First-principles data

PBEsol0 predicts that In4GaBAs6 (Pm) (remark: doubtful: it includes the strain energy of another functional's geometry) has an energy of mixing from In5BAs6 and Ga5BAs6 in the Pm structure of 7.929 meV/atom.